Computed values

According to DD-r2SCAN, the B-Zn pair (B_Si–Zn_Si) in diamond cubic silicon (space group Fd-3m) (net magnetization 1 μB (q = 0), 0 μB (q = -1)) (remark: the spin is unsure; from an extrapolated curve; such values missed their lab check) has a reorganisation energy λ for q = 0, starting at the q = -1 equilibrium geometry of 0.10 eV and a Huang–Rhys factor S for relaxation in charge state 0 from the geometry of charge state -1 of 4.1.
At the HISS level, Ca replacing Hf in monoclinic hafnium oxide (space group P2_1/c) (net magnetization 0 μB (q = 0), 1 μB (q = -1), metastable geometry for q = -1) (remark: one charge is never the lowest (negative U); such values missed their lab check) shows a reorganisation energy λ for q = -1, starting at the q = 0 equilibrium geometry of 4.53 eV.
According to DD-r2SCAN, Hf replacing Ga in zincblende gallium arsenide (net magnetization 0 μB (q = +1), 1 μB (q = 0)) (remark: such values missed their lab check) has a reorganisation energy λ for q = +1, starting at the q = 0 equilibrium geometry of 0.08 eV, a Huang–Rhys factor S for relaxation in charge state +1 from the geometry of charge state 0 of 3.8, an effective harmonic phonon energy of the q = +1 potential energy curve in the +1/0 configuration coordinate diagram of 18 meV, a reorganisation energy λ for q = 0, starting at the q = +1 equilibrium geometry of 0.07 eV, a Huang–Rhys factor S for relaxation in charge state 0 from the geometry of charge state +1 of 3.7 and an effective harmonic phonon energy of the q = 0 potential energy curve in the +1/0 configuration coordinate diagram of 18 meV.
At the DD-r2SCAN level, interstitial W in wurtzite gallium nitride (net magnetization 1 μB (q = +5), 0 μB (q = +4)) (remark: an unsure charge correction; such values missed their lab check) shows a reorganisation energy λ for q = +5, starting at the q = +4 equilibrium geometry of 0.69 eV, a Huang–Rhys factor S for relaxation in charge state +5 from the geometry of charge state +4 of 16, an effective harmonic phonon energy of the q = +5 potential energy curve in the +5/+4 configuration coordinate diagram of 38 meV, a reorganisation energy λ for q = +4, starting at the q = +5 equilibrium geometry of 0.69 eV, a Huang–Rhys factor S for relaxation in charge state +4 from the geometry of charge state +5 of 16 and an effective harmonic phonon energy of the q = +4 potential energy curve in the +5/+4 configuration coordinate diagram of 39 meV.
At the DFT-r2SCAN level, interstitial N in monoclinic IGZO (space group P2/m) (no cation disorder, net spin moment per supercell 0 μB in charge state +5 and 1 μB in charge state +4) (remark: one charge is never the lowest (negative U); an unsure charge correction; one charge would lose its carrier to a band; from an extrapolated curve; such values missed their lab check) shows a reorganisation energy λ for q = +5, starting at the q = +4 equilibrium geometry of 1.41 eV and a Huang–Rhys factor S for relaxation in charge state +5 from the geometry of charge state +4 of 54.
At the HISS level, a vacant O site in zincite (zinc oxide) (net magnetization 0 μB (q = +2), 1 μB (q = +1)) (remark: one charge is never the lowest (negative U); from an extrapolated curve; such values missed their lab check) shows a reorganisation energy λ for q = +1, starting at the q = +2 equilibrium geometry of 1.01 eV and a Huang–Rhys factor S for relaxation in charge state +1 from the geometry of charge state +2 of 51.
According to DFT-r2SCAN, a vacant Zr site in monoclinic zirconia (space group P2_1/c) (net magnetization 1 μB (q = -3), 0 μB (q = -4)) (remark: one charge is never the lowest (negative U); from an extrapolated curve; such values missed their lab check) has a reorganisation energy λ for q = -3, starting at the q = -4 equilibrium geometry of 1.16 eV and a Huang–Rhys factor S for relaxation in charge state -3 from the geometry of charge state -4 of 30.
According to DFT-HSE06, interstitial Rh in α-alumina (net magnetization 1 μB (q = +2), 2 μB (q = +1)) (remark: such values missed their lab check) has a reorganisation energy λ for q = +2, starting at the q = +1 equilibrium geometry of 1.56 eV, a Huang–Rhys factor S for relaxation in charge state +2 from the geometry of charge state +1 of 20, an effective harmonic phonon energy of the q = +2 potential energy curve in the +2/+1 configuration coordinate diagram of 70 meV, a reorganisation energy λ for q = +1, starting at the q = +2 equilibrium geometry of 1.68 eV, a Huang–Rhys factor S for relaxation in charge state +1 from the geometry of charge state +2 of 22 and an effective harmonic phonon energy of the q = +1 potential energy curve in the +2/+1 configuration coordinate diagram of 69 meV.